DFT results

MS0 gives a neutral gallium-site vacancy (site 1 of 4) in InGa₄P₂Sb₃ [R3m] (supercell size: 30 atoms) an average DOS within approximately ±0.4 eV of the Fermi level of 0.246 states/eV per atom.
hybrid DFT (HSE06) predicts that Ag substituting for Au in Y3AuZn2 [P-3m1] (1 in 6) has an average DOS within approximately ±0.4 eV of the Fermi level of 0.556 states/eV per atom.
HSE12s gives a substitutional silicon impurity at the aluminum site in Sc₄AlN₃ [P6₃/mmc] (with 16.7% silicon) an average DOS within approximately ±0.4 eV of the Fermi level of 0.188 states/eV per atom.
HISS predicts that a neutral selenium-site vacancy (site 9 of 9) in Hf₄TaSSe₉ [P1] (supercell size: 30 atoms) has an average DOS within approximately ±0.4 eV of the Fermi level of 0.086 states/eV per atom.